Compound & Space group & Functional & Result \\
\hline
Cl₃ITi & P2₁/m, #11 & r²SCAN+rVV10 & valence-band separation Ev1 − Ev2 0.55 eV \\
LiI·H₂O & Pmma, #51 & HSE & calculated electronic band gap 4.81 eV \\
ErCmS3 & Cmcm & r²SCAN & energy offset ΔE to the next same-spin valence band 0.28 eV \\
alpha-Li₄O₈P₂Zn & - & r²SCAN & avg. Bader vol. (Li) 3.1 Å3; avg. Bader vol. (Zn) 10.6 Å3; avg. Bader vol. (P) 2.8 Å3; avg. Bader vol. (O) 16.6 Å3 \\